{"formula": "WCr", "sg": "Imma", "case": "(001) surface, 8.5 Å film", "xc": "DFT (LDA)", "remark": "doubtful: it includes the strain energy of another functional's geometry", "surface energy [J/m²]": 3.52}
{"formula": "CdPbAsP", "sg": "Cc", "case": "(010) surface, 8.6 Å film", "xc": "DFT-r2SCAN", "surface energy [J/m²]": 0.53}
{"formula": "SeSiU", "sg": "I4/mmm, #139", "case": "(100) surface plane, 7.7 Å film", "xc": "DFT-r2SCAN", "remark": "doubtful: it includes the strain energy of another functional's geometry", "surface energy [J/m²]": 1.12}
{"formula": "Ag2CuSnTe4", "sg": "I-42m, #121", "case": "(100) surface plane, 9.2 Å film", "xc": "BEEF-vdW", "remark": "doubtful: it includes the strain energy of another functional's geometry", "surface energy [J/m²]": 0.39}
{"formula": "Cs2F6KRh", "sg": "Fm-3m, #225", "case": "(110) surface plane, 12.7 Å film", "xc": "DFT-PBEsol", "surface energy [J/m²]": 0.35}
{"formula": "CoPTe", "sg": "Pca21", "case": "(100) surface, 8.7 Å film", "xc": "mBEEF", "remark": "doubtful: it includes the strain energy of another functional's geometry", "surface energy [J/m²]": 0.80}
{"formula": "Ge2Mn2Zr", "sg": "I4/mmm, #139", "case": "(100) surface plane, 5.6 Å film", "xc": "PET-OMat-S (machine-learned potential)", "surface energy [J/m²]": 1.81}
{"formula": "ZrTiO4", "sg": "P-421m", "case": "(100) surface, 4.7 Å film", "xc": "MACE-MPA-0 (machine-learned potential)", "surface energy [J/m²]": 0.69}
{"formula": "Ca3In3Sn2", "sg": "Cmcm, #63", "case": "(010) surface plane, 11.6 Å film", "xc": "HISS", "remark": "doubtful: it includes the strain energy of another functional's geometry", "surface energy [J/m²]": 0.44}
{"formula": "AgAuLa2Mg4", "sg": "Amm2, #38", "case": "(110) surface plane, 9.9 Å film", "xc": "PET-OMAD-S (machine-learned potential)", "surface energy [J/m²]": 0.95}
{"formula": "GaPd2SiSr", "sg": "P4/nmm, #129", "case": "(100) surface plane, 4.3 Å film", "xc": "DFT (LDA)", "remark": "doubtful: it includes the strain energy of another functional's geometry", "surface energy [J/m²]": 1.10}
{"formula": "Fe2Ni2PdPt", "sg": "P4/mmm, #123", "case": "(101) surface plane, 10.2 Å film", "xc": "EAM (force field)", "surface energy [J/m²]": 2.06}
{"formula": "Bi2Hf2PdRu", "sg": "I-42d, #122", "case": "(010) surface plane, 9.0 Å film", "xc": "PET-OMat-S (machine-learned potential)", "surface energy [J/m²]": 1.17}
{"formula": "Au2Sb2Sn", "sg": "R-3m, #166", "case": "(0001) surface plane, 8.0 Å film", "xc": "MS-B86bl", "remark": "doubtful: it includes the strain energy of another functional's geometry", "surface energy [J/m²]": 0.60}
{"formula": "BiIn3Te4", "sg": "I4/mmm, #139", "case": "(100) surface plane, 12.5 Å film", "xc": "DFT-HSE06", "remark": "doubtful: it includes the strain energy of another functional's geometry", "surface energy [J/m²]": 0.20}
{"formula": "As2Pt2Sr", "sg": "P21/c, #14", "case": "(010) surface plane, 4.5 Å film", "xc": "PET-OMAD-S (machine-learned potential)", "surface energy [J/m²]": 0.62}
{"formula": "AuTiZr2", "sg": "P4/mmm, #123", "case": "(110) surface plane, 4.4 Å film", "xc": "DFT-HSE06", "remark": "doubtful: it includes the strain energy of another functional's geometry", "surface energy [J/m²]": 1.59}
{"formula": "CuGaLaNi", "sg": "R3m, #160", "case": "(11-20) surface plane, 10.5 Å film", "xc": "DFT-r2SCAN", "surface energy [J/m²]": 1.28}
{"formula": "CoCu2", "sg": "I4/mmm", "case": "(001) surface, 5.5 Å film", "xc": "DFT-r2SCAN", "remark": "doubtful: it includes the strain energy of another functional's geometry", "surface energy [J/m²]": 1.78}
{"formula": "MgSc4PtCu2", "sg": "R-3m", "case": "(10-10) surface, 4.0 Å film", "xc": "r²SCAN+D3(BJ)-ATM", "remark": "doubtful: it includes the strain energy of another functional's geometry", "surface energy [J/m²]": 1.58}
{"formula": "AgF4La", "sg": "P4/mmm, #123", "case": "(101) surface plane, 13.2 Å film", "xc": "DFT-r2SCAN", "surface energy [J/m²]": 0.43}
{"formula": "In4IrRh2", "sg": "R-3m, #166", "case": "(10-11) surface plane, 7.7 Å film", "xc": "optB88-vdW", "remark": "doubtful: it includes the strain energy of another functional's geometry", "surface energy [J/m²]": 1.38}
{"formula": "Ni7Pd3", "sg": "C2/m, #12", "case": "(100) surface plane, 19.1 Å film", "xc": "MEAM (force field)", "surface energy [J/m²]": 1.85}
{"formula": "GaPdSc", "sg": "P-6m2, #187", "case": "(11-20) surface plane, 10.9 Å film", "xc": "MACE-MPA-0 (machine-learned potential)", "surface energy [J/m²]": 1.32}